N2 O1 Se3 [Cc]; r2SCAN+D3(BJ); average distance from the Se site to its first coordination shell: 1.743 Å
Hg1 S1 Te4 Zn4 [R3m], uniaxial [1-100] strain of +1%; r2SCAN; V/N: 28 A^3/atom
TaP2 [C2/m]; r2SCAN; theoretical band gap: 0.0 eV
MoPd2 [Immm], on the lattice of TiPd2; HISS; mean density of states in a window of roughly ±0.2 eV centred on E_F: 0.531 states/eV per atom; average Fermi velocity: 4.982 10⁵ m/s
Ga3 N2 Sb1 [Cm]; r2SCAN+SOC (remark: doubtful); mean density of states in a window of roughly ±0.4 eV centred on E_F: 0.143 states/eV per atom
Co1 Cu8 [I4/mmm], at the lattice parameters of Cu8Al; optPBE-vdW; mean density of states in a window of roughly ±0.2 eV centred on E_F: 0.602 states/eV per atom; spin polarization near the Fermi level: -49.81 %; max. atomic spin moment m_s: 1.388 Bohr magnetons
Al1 As3 B1 In1 [Pmn21]; PET-OMAD-S (machine-learned potential); θ_D from the mean sound velocity: 338.8 K
Cd1 Pb2 Se3 [P-3m1]; HSE06; lowest optical-branch frequency at the BZ center (negative for an imaginary mode): 38.48 cm⁻¹
ScGe [Cmcm], +0.8% biaxial strain in the (001) plane; LDA; V/N: 18 A^3/atom
B2 Ba1 Mg1 O5 [C2]; r2SCAN; a: 6.406 Å; unit cell dimension b: 9.218 Å; c lattice constant: 4.036 Å; mass density: 3.702 g/cm^3; average nearest-neighbor distance: 1.581 Å; lattice angle β of the conventional cell: 97.77 °
VSn2S3Se3 [R3]; r2SCAN+D3(BJ)-ATM+SOC; theoretical band gap: 0.0 eV
tetragonal lead titanium oxide, under +3.6% shear between [100] and [001]; HSE06; theoretical band gap: 3.0 eV